Computed values

r2SCAN run on Co substituting for Al at the Σ5 (310)[001] symmetric tilt grain boundary in CsCl-type NiAl, substituting for Al 1.9 Å from the boundary plane, one solute atom per 0.78 nm² (remark: not checked against measurements) finished: segregation energy from a substitutional site in bulk NiAl (negative if bound) = 0.03 eV
RPBE run on S_Ni at the NiAl(110)/α-quartz SiO₂(0001) coincidence interface with O-terminated SiO₂, one solute atom per 1.74 nm², matched at 15:8 surface cells, rotated by 30°, SiO2 strained by 2.9% and 0.8% (remark: not checked against measurements; an idealized interface, with no sites tried inside the SiO2; the partner has distorted; the solute relaxes over 1 Å off that site) finished: segregation energy from a substitutional site in bulk NiAl (negative if bound) (most stable site) = -3.36 eV